First-principles data

With HSE06, we obtain for a carbon–niobium defect pair (C_O–Nb_Hf) in monoclinic hafnium dioxide (charge 0, spin 1/2, on the O site with 4 Hf at a mean 2.20 Å, about C1 symmetry, nucleus: Hf with 6 O at 2.03 to 2.25 Å and 1 C at 2.37 Å, 2.37 Å from the atom with the most spin) (remark: hardly checked against measurements for such a metal; this charge is never the stable one; the isotropic part lacks core polarization) a principal ¹⁷⁷Hf hyperfine value (smallest in size) of 60.9 MHz, a principal ¹⁷⁷Hf hyperfine value (middle in size) of 62.5 MHz and a principal ¹⁷⁷Hf hyperfine value (largest in size) of 97.5 MHz.